Calculations on an O atom (bonded to 2 In and 1 Zn; 2.57 Å from the defect) at an O vacancy (charge +2; the missing O was bonded to 2 In and 1 Zn; nearest metals In at 2.1 Å, Zn at 2.2 Å, In at 2.3 Å, Zn at 2.9 Å and In at 2.9 Å) in a-In-Zn-O (cation ratio In:Zn = 1:1) with LAK on r2SCAN geometries (remark: such values missed their lab check; a learned potential made the glass) yield a quadrupole coupling C_Q of ¹⁷O of 5.29 MHz. Calculations on an inhibitor layer of butanethiol (bound by BuSH + OH* → C4H9S* + H2O) on hydroxylated hexagonal La2O3(0001), with 10.0 OH per nm² (1.20 nm² cell) with rev-vdW-DF2//r2SCAN+rVV10 (remark: r2SCAN+rVV10 missed its lab check on layers' densities and losses; the slab has a lower form) yield a reaction energy per added molecule (from 0 to 0.8 per nm²) of -0.37 eV, a reaction energy per added molecule (from 0.8 to 1.7 per nm²) of -0.18 eV, a reaction energy per added molecule (from 1.7 to 2.5 per nm²) of -0.11 eV, a reaction energy per added molecule (from 2.5 to 3.3 per nm²) of -0.14 eV, a reaction energy per added molecule (from 3.3 to 4.2 per nm²) of 0.04 eV and a reaction energy per added molecule (from 4.2 to 5 per nm²) of 0.07 eV. With optB88-vdW//r2SCAN+rVV10, we obtain for an inhibitor layer of hexamethyldisilazane (bound by SiMe3(NHSiMe3) + H* → SiC3H9* + SiC3H11N) on a-SiO$_2$ (4.1 OH/nm²) (1.45 nm² supercell) (remark: r2SCAN+rVV10 missed its lab check on layers' densities and losses; one patch of a glass that a learned potential made; the slab has a lower form) a reaction energy per added molecule (from 0 to 0.7 per nm²) of -0.94 eV, a reaction energy per added molecule (from 0.7 to 1.4 per nm²) of -1.00 eV, a reaction energy per added molecule (from 1.4 to 2.1 per nm²) of -0.69 eV, a reaction energy per added molecule (from 2.1 to 2.8 per nm²) of -0.61 eV and a reaction energy per added molecule (from 2.8 to 3.4 per nm²) of -0.33 eV. With DD-PBE0 on HSE06 geometries, we obtain for Tc on Ga's site in InGaZnO4 (P2/m) (Ga and Zn ordered in rows, charge +2, spin 1, about Cs symmetry, nucleus: Zn with 4 O at 1.93 to 2.05 Å, 3.29 Å from the atom with the most spin, mean of 2 alike) a quadrupole coupling eQVzz/h of ⁶⁷Zn of 12.8 MHz and a net spin on the atom (in its Voronoi cell) of 0.004 electrons.